DFT results

When a surface Si atom (bonded to H and 3 Si; level with the surface's top heavy atom; one of 12 alike) of Si(110), with one H on each top Si atom is calculated with PBEsol ΔSCF on r2SCAN+rVV10 geometries, the Si 2p3/2 CEBE (vs. vacuum, calibrated to one measured line) is 104.23 eV and the Si 2p3/2 core-level shift with respect to the substrate line is 0.20 eV.
We ran HSE06 ΔSCF on r2SCAN+rVV10 geometries on a surface Si atom (bonded to 4 O, and to N of the adsorbate; 1.2 Å below the adsorbate-free surface's top heavy atom) beside the adsorbed product of the step O-Hf(NEtMe)3* + N2H4 → O-Hf(NEtMe)2(NHNH2)* + HNEtMe (earlier: Hf(NEtMe)4 binds at O-H and loses NEtMe as HNEtMe) on α-cristobalite SiO2(101) with 4.9 single silanols per nm² (coverage 0.61 per nm²) (remark: its lab check passed, but had no case like this; the product may have lower forms) and found that its binding energy E$_{b}$ of the silicon 2p3/2 level with respect to the vacuum level of the surface without adsorbates (calibrated to one measured line) is 108.76 eV and its Si 2p3/2 core-level shift with respect to the substrate line is 0.07 eV.